compound  space group  case  functional  remark  E_f [eV atom⁻¹]
Ta2WO6  P42/mnm  -  TM  doubtful: it includes the strain energy of another functional's geometry  -2.35
CuSnSbSe3  P21/m  -  SCAN+rVV10  doubtful: it includes the strain energy of another functional's geometry  -0.22
Ce4Pd8CuPtGa6  I-42m  -  r2SCAN  doubtful: it includes the strain energy of another functional's geometry  -0.76
BaSe2O5  C2/c  sheet, 1 layer  LDA  doubtful: it includes the strain energy of another functional's geometry  -1.69
FePt4Ni3  I4/mmm  -  PBEsol  -  -0.15
Ti2Ge  P63/mmc  -  HSE06  doubtful: it includes the strain energy of another functional's geometry  -0.63
Ag2TeS  Cmc21  -  optB86b-vdW  doubtful: it includes the strain energy of another functional's geometry  -0.01
CaAu2Zn5  Immm  -  PBEsol  -  -0.30
V2MoAu  P4/mmm  -  PET-OMat-S (machine-learned potential)  -  -0.04
Mn2FeGe  F-43m  -  HSE06  doubtful: it includes the strain energy of another functional's geometry  0.51
Rb2WF4Cl2  C2/m  -  PBEsol  -  -2.18
Ta3MnRu2  P4/mmm  -  MACE-MPA-0 (machine-learned potential)  -  -0.33